Simulation summary

Compound & Space group & Case & Theory & Result \\
\hline
C$_8$H$_7$SbTe$_2$ & P2$_1$ & -1.5% biaxial strain in the (001) plane, other dimensions held & HSE06+D3(BJ) & calculated VBM–CBM gap 1.0 eV \\
Ga$_3$CoSc$_3$Ge$_2$ & P$\bar{6}$2m & - & DFT-HSE06 & E$_{form}$ -0.7 eV atom⁻¹ \\
BaSmFe$_2$O$_5$ & P4/mmm, no. 123 & - & PBEsol+DMFT & largest lasting magnetic moment of any d shell in the paramagnetic regime 4.140 μ_B; largest instantaneous d-shell magnetic moment 4.206 μ_B \\
PtHf$_3$S$_8$ & P$\bar{3}$m1 & - & PET-MAD-S 1.6+D3(BJ) (machine-learned potential) & Hill-averaged shear modulus G$_H$ 26.61 GPa; Young's modulus (Voigt–Reuss–Hill average) 65.43 GPa; elastic tensor component C$_{11}$ 150.4 GPa; elastic tensor component C$_{12}$ 34.15 GPa; elastic tensor component C$_{13}$ 11.52 GPa; elastic tensor component C$_{33}$ 36.17 GPa \\